FeZr2Si2 (C2/m, #12) | r²SCAN | enthalpy of formation -0.78 eV atom⁻¹